{"formula": "amorphous InGaZnO4 quenched at 270 K/ps", "case": "metal atom (of those within 4 Å) whose 1s level changes most at interstitial H (charge +1)", "xc": "r2SCAN ΔSCF", "remark": "not checked against measurements; a learned potential made the glass; some sites include a lasting rearrangement of the glass", "Ga 2p ΔBE spread (1σ over the 14 selected sites that are Ga) [eV]": 0.20, "Zn 2p ΔBE spread (1σ over the 13 selected sites that are Zn) [eV]": 0.29}
{"formula": "am-Ga2O3", "case": "nearest metal to an H on metal at interstitial H (charge -1)", "xc": "r2SCAN ΔSCF", "remark": "not checked against measurements; a learned potential made the glass; some sites aren't minima in HSE06; some sites include a lasting rearrangement of the glass; most sites probably have a lower form", "Ga 2p ΔBE spread (1σ over the 33 selected sites that are Ga) [eV]": 0.24}